Formula, Space group, Functional, Rigidity modulus [GPa], Young's modulus of elasticity [GPa]
BaPd2PbAs, I4/mmm, r²SCAN, 30, 79
NaCl-type scandium monosulfide, -, r²SCAN, 60, 152